First-principles data

| Crystal | Symmetry | System | Theory | Remark | Energy of substitution [eV] |
|---|---|---|---|---|---|
| Ta2RuCo5 | Cmmm | Zr substituting for Ta, 1 in 8 | HSE06 hybrid DFT | - | 0.38 |
| Rh3Al | I4/mmm | Pb substituting for Al, 1 in 8 | r2SCAN+rVV10 | - | 2.32 |
| Fe2Si7U3 | P2/m | La replacing U (LaU) (next to 2 Fe and 12 Si), 1 in 6 | DFT (PBEsol) | - | 0.52 |
| BiTi6Zn | Pm-3 | Pb replacing Bi (PbBi), 1 in 4 | r2SCAN+rVV10 | - | 0.11 |
| Cl3MoS | P-1 | P replacing S (PS), 1 in 8 | N12 | doubtful: it includes the strain energy of another functional's geometry | 0.17 |
| BiNa2Te4Y | P2/m | Pb replacing Bi (PbBi), 1 in 4 | r2SCAN meta-GGA | - | 0.35 |
| AlGaMgSe2Te2 | P1 | Br replacing Se (BrSe) (site 1 of 2), 1 in 10 | PET-OMat-S (machine-learned potential) | - | 0.31 |
| α-elemental tin | Fd-3m | substitutional Pd (PdSn), 1 in 32 | HSE06 hybrid DFT | doubtful: it includes the strain energy of another functional's geometry | 0.85 |